Computed values

Calculations on KCoAlF6 [Imma] with PBE+U yield a formation energy of -3.2 eV/atom.
With LDA, we obtain for PtNi3Ge2Si2 [Pm] (remark: doubtful: it includes the strain energy of another functional's geometry) a formation energy of -0.5 eV/atom.